Calculated properties

the aqueous oxidation of the Si-Ge bond of SiH(GeH3)(OH)-GeH3 (a cluster model of SiGe) by peracetic acid (3 further explicit waters, etchant at 1 mol/L, multistep oxidation) was studied in LC-ωPBE-D3(BJ)/SMD//B3LYP-D4 (remark: this method missed its lab check), where its reactant-complex free energy at 25 °C, referenced to the free reactants equals 13.0 kJ mol⁻¹, its Gibbs energy change from the separated reactants to the first intermediate (adduct) at 25 °C equals 80.7 kJ mol⁻¹, its G_rel of intermediate 2 (adduct, 25 °C, reference: reactants at infinite separation) equals 36.4 kJ mol⁻¹, its Gibbs energy of the third transition state relative to the separated reactants (Si-O forms, Ge-O forms, Si-Ge breaks and O-O breaks, 25 °C) equals 97.3 kJ/mol and its relative free energy of the product complex (PC) at 25 °C, with the sum of the isolated reactants set to zero equals -437.3 kJ mol⁻¹.
Within r²SCAN+rVV10//rev-vdW-DF2, the reaction cyclo[CH(SiH2)CHCHCHCH]* → cyclo[CH(SiH)CHCHCHCH]* + H* on Ni-terminated δ-Ni2Si(100) (axes b < a < c) (remark: not checked against measurements) is found to have an energy change of the surface reaction, each species adsorbed on its own of 0.07 eV.